Compound; Symmetry; Theory; Difference 1/ε∞ − 1/ε0 behind the cooling
AgCu2AsS4; I-42m; DFT (r2SCAN); 0.0118